First-principles data

BEEF-vdW gives Au8In2SnPbSb4 (Cmmm) a density of states N(E) averaged over approximately EF ± 0.4 eV of 0.440 states/eV per atom.

r2SCAN+SOC gives La4Pt3Zn (Pmm2) a density of states N(E) averaged over approximately EF ± 0.4 eV of 0.751 states/eV per atom.

hybrid DFT (HSE06) gives In-site Pb (PbIn) (8-fold site) in ordered In0.5Al0.5As (Amm2) (1 in 12) a density of states N(E) averaged over approximately EF ± 0.4 eV of 0.249 states/eV per atom.

DFT-PBEsol gives Co-site Fe (FeCo) (site 2 of 3) in Co5Ni6Cu (Cmmm) (1 in 15) a density of states N(E) averaged over approximately EF ± 0.4 eV of 1.081 states/eV per atom, a degree of spin polarisation around EF of -66.84 %, a total spin moment per cell of 37.72 Bohr magnetons and a max. atomic spin moment ms of 2.666 Bohr magnetons.